crystal, space group, functional, remark, mixing energy relative to NbB2 and WB2 in the P6/mmm structure [meV/atom]
B6Nb2W, R-3m, DFT-LDA, doubtful: it includes the strain energy of another functional's geometry, -3.054